Calculated properties

ThAuSi in #187 | DFT-PBE | mass density: 11.33 g/cm^3 | signed distance to the hull of all other phases (positive above): -33 meV per atom | cohesive energy of the solid: 5.42 eV/atom | DOS at E$_F$: 0.88 per eV per atom
PbThF$_8$ in #82 | r2SCAN+rVV10 | total magnetic moment per atom: 0.00 μB per atom
chloromagnesite (MgCl$_2$), (0001) facet | r2SCAN+rVV10 | E$_{vac}$ − E$_{VBM}$: 8.47 eV
LuBi$_3$(AsO$_4$)$_4$ in #115 | DFT-r2SCAN | self-trapping energy E$_{ST}$ of a hole: 0.10 eV | depth of the in-gap state of the self-trapped hole: 1.09 eV